First-principles data

Calculations on CaIr₂Al₉ in I4₁/amd, #141 with DFT-r2SCAN yield a CIE L* of 81, an a* of -2, a colour coordinate b* of 2 and a CIELAB chroma of 3.